We ran GGA-PBE on monoclinic ordered Ge0.25Si0.75 in C2, monoclinic ((001)-plane biaxial strain: -4.5%) and found that its energy relative to the unstrained structure is 45.90 meV per atom and its mean in-plane stress σ∥ (positive = tensile) is -7.410 GPa. We ran MACE-MPA-0 (machine-learned potential) on monoclinic ordered Ge0.4Si0.6O2 in C2, monoclinic ((001)-plane biaxial strain: -0.5%) and found that its energy relative to the unstrained structure is 0.279 meV per atom and its mean in-plane stress σ∥ (positive = tensile) is -0.404 GPa. When tetragonal In1 N4 Sc2 Y1 in P4mm, tetragonal (-2.25% biaxial strain in (001), no Poisson relaxation) is calculated with GGA-PBEsol, the energy relative to the unstrained structure is 19.37 meV per atom and the mean in-plane stress σ∥ (positive = tensile) is -11.54 GPa. We ran GGA-PBEsol on tetragonal Pb1 Se1 Sn1 Te1 in P4/mmm, tetragonal (+3% axial strain in the [001] direction) and found that its energy relative to the unstrained structure is 9.702 meV per atom and its uniaxial stress (tension positive) is 3.278 GPa.